Simulation summary

We ran LAK on r2SCAN geometries on an In atom (neighbours O at 2.05, 2.13, 2.13, 2.14 and 2.33 Å; nearest metal Zn at 2.89 Å; 2.25 Å from the defect) at an O vacancy (charge +1; the missing O was bonded to 3 In and 1 Zn; nearest metals Zn at 1.9 Å, In at 2.1 Å, In at 2.2 Å, In at 2.8 Å and Zn at 3.0 Å) in In-Ga-Zn oxide (amorphous, 5:1:3 metal atomic ratio) (remark: not checked against measurements; a learned potential made the glass; it may ionize in a larger cell; the isotropic part lacks core polarization; this form is never the stable one in HSE06) and found that its ¹¹⁵In hyperfine tensor average (Axx + Ayy + Azz)/3 is 101 MHz, its ¹¹⁵In hyperfine coupling tensor principal component (smallest in magnitude) is 95.0 MHz, its ¹¹⁵In hyperfine coupling tensor principal component (intermediate in magnitude) is 96.0 MHz and its largest-magnitude eigenvalue of the In-115 hyperfine matrix is 111 MHz.
We ran transition-state theory on r2SCAN+rVV10 on the reaction [C3H7O]* + HfCl4 → Cl* + [C3H7O]HfCl3* at a full inhibitor layer of isopropanol (bound by iPrOH → C3H7O* + ½ H2; 3.8 per nm²), less one molecule per cell, on bare ruthenium(0001) (1.57 nm² cell, gas at 10 Pa) (remark: not checked against measurements; a higher saddle may lie on the way; an unconfirmed saddle; with estimated vibrations) and found that its Arrhenius activation energy at 250 °C, relative to the adsorbed state is 0.27 eV, its log10 of the prefactor of the reaction from the adsorbed state in s⁻¹ at 250 °C is 13.1, its log10 k_fwd (k_fwd in s⁻¹, adsorbed reactant) at 250 °C is 10.5, its decadic logarithm of the reverse reaction rate constant, k in s⁻¹, at 250 °C is 12.3 and its log10 of the forward rate per site in s⁻¹ at 250 °C, ignoring the reverse reaction is 4.1.
We ran r2SCAN-D4//ωB97X-D3(BJ) on the protonolysis reaction MoF₆(g) + H₂O₂(g) → Mo(OOH)F₅(g) + HF(g) (remark: the same calculation in ωB97M-V missed its lab check on transition metals' reaction enthalpies) and found that its H(products) − H(reactants) at 298 K is -6.9 kJ mol⁻¹.
We ran rev-vdW-DF2 on the C54 TiSi2(001) / one sheet of h-BN / C54 TiSi2(001) junction (listed from the bottom up, matched at 1:4:1 surface cells, strained by up to 2.8%, each crystal's close-packed rows turned from the last one's by 29° then 29°, with a the shortest axis and c the longest, taking the sheet's zigzag rows) (remark: the same calculation in r2SCAN missed its lab check; an idealized interface) and found that its work of adhesion (between the h-BN and the upper TiSi2) is 0.56 J/m².
When N on C's site next to S on C's site in 4H-SiC [P63mc] (4H polytype, charge +1, Cs symmetry) is calculated with DFT-r2SCAN, the ⟨d(N–Si)⟩ (defect N, 3 neighbors, 96-site cell, 1 k-point) is 1.850 Å and the net μ_spin is 0 Bohr magnetons.
When the appearance of Cl⁺ from gaseous HfCl₂I under electron impact (co-products: HfClI + 2 e⁻) is calculated with r2SCAN-D4//ωB97X-D3(BJ) (remark: not checked against measurements), the thermochemical onset at 0 K is 18.45 eV.
We ran transition-state theory on RPBE//r2SCAN+rVV10 on the reaction O-H* + AlCl3 → O-AlCl2* + HCl (first ligand exchange) on hydroxylated wurtzite ZnO(0001) with 5.6 bridging OH/nm² (1.08 nm² cell) (remark: r2SCAN+rVV10 missed its lab check on barriers; the polar slab has an unscreened field) and found that its common logarithm of the rate constant in s⁻¹ for going from an intermediate over the barrier at 100 °C is -13.1, its common logarithm of the rate constant in s⁻¹ for going from an intermediate over the barrier at 200 °C is -7.4, its common logarithm of the rate constant in s⁻¹ for going from an intermediate over the barrier at 300 °C is -3.6 and its common logarithm of the rate constant in s⁻¹ for going from an intermediate over the barrier at 400 °C is -1.0.
When gaseous GaH3(OH2)⁺ (doublet, cation of: aquatrihydridogallium) is calculated with ωB97X-D3(BJ), the minimum Ga–H distance between central atom and ligand is 1.523 Å, the maximum Ga–H distance (central atom to ligand) is 1.652 Å, the Ga–O distance is 2.004 Å, the min ∠H-Ga-H is 64 degrees, the widest H–Ga–H angle is 139 degrees and the smallest H–Ga–O bond angle is 101 degrees.
We ran harmonic transition-state theory on rev-vdW-DF2 on the dissociation of adsorbed CF₂ into adsorbed CF and F on Rh(111) (remark: this method missed its lab check on barriers) and found that its log10 of the rate constant of the forward reaction in s⁻¹ at 200 °C is 9.0, its log10 of the rate constant of the forward reaction in s⁻¹ at 300 °C is 9.7, its log10 of the rate constant of the forward reaction in s⁻¹ at 400 °C is 10.2 and its log10 of the reverse rate constant in s⁻¹ at 300 °C, per site at unit coverages is 3.3.
We ran r2SCAN+rVV10//rev-vdW-DF2 on the decomposition of chemisorbed or physisorbed CH₃CNCH₃ to surface-bound CH₃NCCH₂ and H on Al/Sc-terminated Al₃Sc(111) (remark: the same calculation in rev-vdW-DF2 missed its lab check) and found that its energy barrier for the surface reaction from the adsorbed initial state is 0.89 eV.
We ran HSE06-D3(BJ)//r2SCAN+rVV10 on the reaction Be (adatom) + Ga (top layer) → Be (top layer) + Ga (adatom) (an adatom's exchange into the top layer) on clean (110) surface of GaAs (1.35 nm² cell) (remark: not checked against measurements) and found that its energy of reaction is -0.85 eV.
When the gas-phase reaction Sn(NMe2)(OiPr)3 → Sn(NMe2)(OiPr)2 + OiPr is calculated with PBE0-D3(BJ) (remark: not checked against measurements), the bond dissociation energy at 298 K (as an enthalpy) is 288.4 kJ mol⁻¹ and the entropy of reaction, ΔS_rxn (T = 298 K, P = 1 bar) is 221 J/(mol K).
When an O atom (neighbours Zn at 1.91 Å (which has 4 O), Zn at 2.06 Å (5 O), In at 2.15 Å (5 O), In at 2.35 Å (6 O); 1.79 Å from the defect) at an O vacancy (charge +2; the missing O was bonded to 1 In, 1 Ga and 1 Zn; nearest metals In at 2.1 Å, Ga at 2.3 Å, Zn at 2.4 Å, In at 3.0 Å and In at 3.4 Å) in InGaZnO₄ with an amorphous structure (1 eV broadening, energy scale calibrated to ZnO's measured peak) is calculated with r2SCAN with half a core hole (remark: such values missed their lab check; a learned potential made the glass), the X-ray absorption onset E_onset at the O K edge (0.25 Mb criterion) is 531.33 eV, the O K-edge XAS centroid (528–548 eV) is 538.31 eV, the oxygen K-edge absorption peak energy (1st of 3 peaks) is 534.2 eV, the hν at the 2nd of 3 O K-edge absorption maxima is 537.2 eV and the O K-edge absorption peak energy (3rd of 3 peaks) is 541.6 eV.
When the Sr–Tc pair (neutral atoms, isolated) (lowest electronic state found, relative to the separate atoms) is calculated with scalar-relativistic r2SCAN (remark: not checked against measurements), the interatomic potential at 0.7 Å is 801.9 eV, the interatomic potential at 0.8 Å is 497.7 eV and the interatomic potential at 0.9 Å is 309.2 eV.
When the gas-phase reaction ZnH(CF3) → Zn + CHF3 is calculated with ωB97M-V//PBE0-D3(BJ) (remark: not checked against measurements; the program warned about an electronic state), the Δ‡H at 298 K (one step) is 319.5 kJ mol⁻¹, the activation Gibbs energy ΔG‡ at 298 K and 1 bar for a single step is 311 kJ mol⁻¹, the activation Gibbs energy ΔG‡ at 500 K and 1 bar for a single step is 307 kJ mol⁻¹ and the activation Gibbs energy ΔG‡ at 700 K and 1 bar for a single step is 304 kJ mol⁻¹.
When an interstitial hydrogen atom in orthorhombic germanium(II) selenide is calculated with DFT-HSE06, the transition level ε(-/+) measured from the VBM is 0.92 eV and the transition level ε(-/+) measured down from the CBM is 0.44 eV.
We ran HISS on an O vacancy holding two H in amorphous Ga-Zn oxide (Ga:Zn = 1:1) (Fermi level at the conduction band minimum, against ½O2 and ½H2) (remark: a learned potential made the glass; not checked against measurements) and found that its root-mean-square deviation of the formation energy from its site average, charge +2 is 0.58 eV and its root-mean-square deviation of the formation energy from its site average, charge 0 is 0.46 eV.
We ran DFT-PBEsol on randomly placed interstitial O atoms in MoSi2 [I4/mmm] (12.2 per 100 lattice sites) (remark: a cell changed shape, which a film might not allow; not fully relaxed) and found that its typical dNN(O–O) is 2.61 Å, its typical separation of O from its nearest Mo neighbour is 2.11 Å, its typical separation of O from its nearest Si neighbour is 1.76 Å, its typical dNN(Mo–Mo) is 3.10 Å, its typical separation of Mo from its nearest Si neighbour is 2.50 Å and its typical dNN(Si–Si) is 2.55 Å.
When an O atom (bonded to 1 In, 2 Ga and 1 Zn; 3.78 Å from the defect) at an O vacancy holding two H (charge 0; as two H on metals; the missing O was bonded to 2 In and 1 Zn; nearest metals In at 2.0 Å, Zn at 2.3 Å, In at 2.4 Å, Ga at 2.8 Å and Ga at 3.4 Å) in In-Ga-Zn oxide (amorphous, 3:2:1 metal atomic ratio) is calculated with LAK on r2SCAN geometries (remark: such values missed their lab check; a learned potential made the glass), the C_Q (e²qQ/h) of ¹⁷O is 3.23 MHz.
When BaRh₂Si₂ [No. 14] (r2SCAN structure, axes b < c < a) is calculated with PBEsol + Boltzmann transport with a constant mean free path (remark: not checked against measurements), the three-axis-averaged transverse orbital Δρ/ρ(0) at Bℓ = 100 T nm (ℓ the mean free path) is 2.1 %, the three-axis-averaged transverse orbital Δρ/ρ(0) at Bℓ = 1000 T nm (ℓ the mean free path) is 72 %, the orbital Δρ/ρ (B ∥ I, three-axis average, Bℓ = 100 T nm) is 1.0 % and the orbital Δρ/ρ (B ∥ I, three-axis average, Bℓ = 1000 T nm) is 21 %.
When a free-standing (111) slab of polar orthorhombic (Pca21) Hf₀.₅Zr₀.₅O₂ with 3 cation layers (polar axis c, Hf and Zr in alternate planes, 1×2 cell, with 1 × (O²⁻ added on the positive face and O²⁻ taken off on the negative face) per 91 Å² cell) is calculated with r2SCAN+rVV10 (remark: not checked against measurements), the layer-averaged cation Bader charge (cation layer 1, numbered from the positive face of the polarisation) is 2.63 e, the layer-averaged cation Bader charge (cation layer 2, numbered from the positive face of the polarisation) is 2.66 e and the layer-averaged cation Bader charge (cation layer 3, numbered from the positive face of the polarisation) is 2.64 e.
We ran LAK + defect scattering theory on substitutional ruthenium on the aluminum site in CuAl [No. 12] (the 2d Al site, cell with β = 125°) (remark: not checked against measurements) and found that its orientationally averaged specific residual resistivity (dilute limit) is 24.7 μΩ cm per at.%.
We ran ωB97M-V/SMD//B3LYP-D4 with no outer waters on [Zn(SO₃)(H₂O)₅] in aqueous solution (octahedral, singlet, ligand bound by 1 O; ligand, in any protonation state: sulfite) and found that its Wiberg bond order between zinc and the coordinating oxygen of the ligand is 0.18, its WBI_min(Zn–OH2) is 0.10 and its largest Zn–O(water) Wiberg bond index is 0.11.
We ran ωB97M-V/SMD//B3LYP-D4 on the aqueous cleavage of the Si-H bond of Si(OSiH3)3-H (a cluster model of silicon's native oxide) by HF (3 further explicit waters, etchant at 1 mol/L, associative path) (remark: this method missed its lab check) and found that its electronic energy change on forming the reactant complex from the isolated reactants is -28.4 kJ mol⁻¹, its electronic energy of the first transition state (Si–F bond formation with hydrogen transfer) with respect to the isolated reactants is -5.8 kJ mol⁻¹, its relative electronic energy of the adduct intermediate (separated reactants set to zero) is -15.7 kJ mol⁻¹, its electronic energy of the second transition state relative to the separated reactants (Si-H breaks and 2 H transfers) is 26.6 kJ/mol and its electronic energy of the post-reactive complex measured from the reactants at infinite separation is -106.8 kJ mol⁻¹.